- heavily silicon-doped BAs (F-43m, 2.3×10²¹ dopant atoms/cm³ on 6.25% of the boron sites), neutral dopants arranged periodically, fixed undoped r2SCAN cell, without spin-orbit interaction: LAK on r2SCAN geometries (remark: the same calculation in HSE06 missed its lab check) m*_opt (electrons) 0.422 m₀, unscreened free-carrier plasma energy 2.73 eV
- MgZnO2 (Pmc21) with Sb replacing 6.25% of the Mg atoms, i.e. 1.3×10²¹ Sb atoms per cm³, ordered alloy host, neutral dopants in a periodic supercell, lattice fixed at undoped r2SCAN values, C_s site, without spin-orbit coupling: HSE06 on r2SCAN geometries (remark: this method missed its lab check; another form is close in energy, and other methods may prefer it; the mass is rough, as the band is strongly mixed) m*_opt (electrons) 0.653 m₀, unscreened free-carrier plasma energy 1.67 eV
- BP (F-43m) with C on 3.12% of the B sites (1.3×10²¹ cm⁻³), periodic array of neutral dopants, at the undoped r2SCAN lattice, no spin-orbit coupling: DFT (r2SCAN) (remark: the same calculation in HSE06 missed its lab check; the mass is rough, as the band is strongly mixed) m*_opt (electrons) 0.433 m₀, unscreened free-carrier plasma energy 2.07 eV